Calculations on a neutral vacancy on the Pt sublattice (next to 2 Mg, 8 Pt and 2 Sn) in MgPt6Sn (space group P4/mmm) (32-atom cell) with hybrid DFT (HSE06) yield a density of states within about 0.4 eV of the Fermi level of 0.461 states/eV per atom.
Calculations on an In substitutional on Ga (site 2 of 5) in Ga5AlAsSb5 (space group P3m1) (1 in 15) with DFT (LDA) (remark: doubtful: it includes the strain energy of another functional's geometry) yield a substitution energy of 0.19 eV.
Calculations on a Hf substitutional on In (site 2 of 2) in In3Te4 (space group R-3m) (1 in 12) with PET-MAD-S 1.6 (machine-learned potential) (remark: doubtful: it includes the strain energy of another functional's geometry) yield a substitution energy of -1.18 eV.
Calculations on Sc5Au4In (space group P4/mmm) with DFT (PBEsol) yield a volume of 19.5 Å³/atom.
Calculations on ZrW4Mo5 (space group P4/mmm) with rev-vdW-DF2 yield a computed band gap of 0.00 eV.
Calculations on a Sn substitutional on As in Cu3AsS4 (space group P-43m) (1 in 4) with r2SCAN-L yield a density of states within about 0.4 eV of the Fermi level of 0.411 states/eV per atom.
With HSE06+D3(BJ), we obtain for ordered BiI2.5Br0.5 (space group P1) a mean electron mass of 0.49 m_e.
Calculations on neutral Cu in an interstitial position in ordered InP0.875Sb0.125 (space group R3m) (48-atom cell) with DFT (r2SCAN) yield a largest shift of a host atom of 0.106 Å.
With OFR2, we obtain for CaMg6Y2 (space group P-31m) a density of states within about 0.4 eV of the Fermi level of 0.866 states/eV per atom.
Calculations on neutral Si on the Ag site in SrAgSi (space group I-4m2) (30-atom cell, from the pure elements) with hybrid DFT (HSE06) (remark: doubtful: it includes the strain energy of another functional's geometry) yield a defect formation energy of -0.78 eV.
Calculations on a neutral H interstitial in SrPtGa6 (space group P4/mmm) (32-atom cell, from the pure elements) with DFT (PBEsol) yield a defect formation energy of 0.42 eV.
Calculations on a Ge substitutional on Sn in Ba3HfSn2O9 (space group P-3m1) (1 in 6) with DFT (r2SCAN) yield a lattice constant a of 5.827 Å, a lattice constant c of 7.138 Å, a mean distance from the doped site to its 6 nearest neighbours of 1.958 Å and a change in volume per atom of -1.796 %.
With MS-PBEl, we obtain for Ag2Cu3 (10-11) (space group R-3m) (9.4 Å film) (remark: doubtful: it includes the strain energy of another functional's geometry) a surface energy of 1.04 J/m2.
With HSEsol, we obtain for ScBiSe3 (010) (space group P2_1/m) (3.9 Å film) an ionization energy of 6.33 eV.
With r2SCAN0, we obtain for a neutral vacancy on the O sublattice in Ba4NiO6 (space group R-3c) (44-atom cell) (remark: doubtful: the cells may be in different spin or electronic states, so their differences needn't come from the stated change) a computed widest gap near the Fermi level of 3.081 eV and a computed gap between filled and empty levels of 3.081 eV.
With MACE-MPA-0 (machine-learned potential), we obtain for RuRhAl2 (110) (space group Fm-3m) (6.3 Å film) a surface energy of 2.25 J/m2.
With hybrid DFT (HSE06), we obtain for MgHfSn2 (10-10) (space group R-3m) (5.7 Å film) a computed band gap of 0.00 eV.
With v2-sregTM, we obtain for CsHgBrI2 (010) (space group P2_1/m) (10.1 Å film) an ionization energy of 6.11 eV.
Calculations on a Sn substitutional on In (site 3 of 4) in In2GaPAs2 (space group P3m1) (1 in 12) with DFT (r2SCAN) yield a lattice constant a of 4.190 Å, a lattice constant c of 20.43 Å, a mean distance from the doped site to its 4 nearest neighbours of 2.576 Å and a change in volume per atom of 0.945 %.
Calculations on CaLaPTe (11-20) (space group R3m) (15.1 Å film) with HSE12 yield an electron affinity of 2.88 eV.
Calculations on Hf6Fe5Ni (space group Immm) with HISS yield a density of states within about 0.4 eV of the Fermi level of 0.356 states/eV per atom.
With LAK, we obtain for MgLa2O4 (110) (space group Cmce) (5.0 Å film) a computed smallest direct gap of 3.210 eV.
Calculations on MgZr5ScSn (space group Amm2) with DFT (r2SCAN) yield a mean distance from Sc to its 12 nearest neighbours of 3.172 Å.
With hybrid DFT (HSE06), we obtain for Al5N2PSb2 (space group Imm2) a density of states within about 0.4 eV of the Fermi level of 0.154 states/eV per atom.